Calculated properties

| Crystal | Space group | System | Functional | Remark | Result |
|---|---|---|---|---|---|
| gas-phase dissociative electron attachment e⁻ + Ta(NtBu)(OH) → Ta(NtBu)⁻ + OH | - | - | CCSD(T)//ωB97X-D3(BJ) | not checked against measurements; spin-contaminated | thermochemical threshold energy at 0 K 4.63 eV |
| amorphous multicomponent oxide with In, Ga and Zn cations in a mole ratio of 2:1:2 | - | In atom (neighbours O at 2.04, 2.15, 2.30, 2.34 and 2.39 Å; H at 1.85 Å; nearest metal Zn at 3.03 Å; 1.85 Å from the defect) at an O vacancy holding two H (charge 0; as two H on metals; the missing O was bonded to 2 In and 1 Zn; nearest metals Zn at 2.0 Å, In at 2.1 Å, Zn at 2.9 Å, In at 3.1 Å and Zn at 3.4 Å) | LAK on r2SCAN geometries | such values missed their lab check, which had only other elements; a learned potential made the glass; includes a lasting rearrangement of the glass | quadrupole coupling C_Q of ¹¹⁵In -385 MHz; field-gradient asymmetry η 0.44 |
| Ti_Ta substitution in the TiN(001)/amorphous Ta$_{2}$O$_{5}$/TiN(001) sandwich containing 5.2 extra O per nm² | - | 2.6 Å from the outermost atomic plane of the electrode at interface 1, coordinated by 1 N and 6 O, 8.6×10¹³ cm⁻² | HSE06 | one site in one model; a hybrid's energy for a metal is a doubtful reference; not checked against measurements | formation energy at the electrode's Fermi level (against hcp Ti and bcc Ta) -0.22 eV |
| amorphous oxide of In and Zn in the atomic ratio 2:1 | - | O atom (bonded to 4 In; 3.57 Å from the defect) at interstitial H (charge -1; as a hydroxyl; nearest metals Zn at 2.2 Å, In at 2.3 Å, In at 2.4 Å, In at 2.6 Å and Zn at 2.7 Å) | r²SCAN | not checked against measurements; a learned potential made the glass; it may ionize in a larger cell; metals trap two of the electrons, and in HSE06 such forms are almost never as stable as charge +1; includes a lasting rearrangement of the glass; without the cell's charged background, about 0.2 eV higher per unit of positive charge; with the core hole its sign may differ | initial-state O 1s binding-energy shift (relative to its element's mean in the defect-free film) 0.27 eV; initial-state O 1s binding-energy shift (relative to the same atom without the defect) 0.11 eV |
| CH$_{3}$C(CH)CH$_{3}$(ads) → CH$_{3}$C(C)CH$_{3}$(ads) + H(ads) on RuAl(110) with mixed Al/Ru termination | - | - | harmonic transition-state theory on optB88-vdW//rev-vdW-DF2 | the same calculation in rev-vdW-DF2 missed its lab check on barriers | log10 of the forward rate constant in s⁻¹ (200 °C) 11.2; log10 of the forward rate constant in s⁻¹ (300 °C) 11.7; log10 of the forward rate constant in s⁻¹ (400 °C) 12.0; log10 of the backward rate constant in s⁻¹ (300 °C, per site at unit coverages) 5.7 |
| hydroxyl-covered α-Al$_{2}$O$_{3}$(0001) bearing 5.1 bridging and 5.1 terminal OH per nm² | - | surface O atom (bonded to H, and to Si of the adsorbate; accepting an H bond from O, donating an H bond to O; 0.3 Å above the adsorbate-free surface's top heavy atom) beside reacted SiH2Cl2 (split into ClH3OSi (with OH from the slab, with no bond to the surface) and Cl (on Al)), adsorption density 0.73 nm⁻² | r2SCAN+rVV10 | other products may be lower | bond length O-H 1.01 Å; bond length O-Si (to the adsorbate) 1.64 Å; hydrogen-bond length from H to its acceptor (accepted from O) 1.68 Å; hydrogen-bond length from H to its acceptor (donated to O) 1.56 Å |
| SiH3SiHSiH3 adsorbed on Si-terminated TaSi2(10-12) precovered with 7.9 CH3 per nm² | - | 1.53 nm² cell | rev-vdW-DF2 | this method missed its lab check on clean surfaces; the surface itself rearranges; the layer rearranges into a higher form than its reference, and a lower one may exist; an adsorbed state may be short-lived; an adsorbate has partly split; the layer has a lower arrangement that the search missed | change in adsorption energy from the clean surface (positive if weaker) 1.54 eV |
| AlOs | Pm$\bar{3}$m, no. 221 | Ta diffusing by the vacancy mechanism, initial configuration Ta on Os site plus V(Os), ground-state pair has Ta shifted to the Al site | r²SCAN | - | Bader charge of Ta (in the lowest state) 1.35 e; magnetic moment of Ta (in the lowest state) 0 μB; relaxation volume (in the lowest state) 5.0 Å³; shortest Ta-Os distance (in the lowest state) 2.58 Å; shortest Ta-Al distance (in the lowest state) 2.76 Å |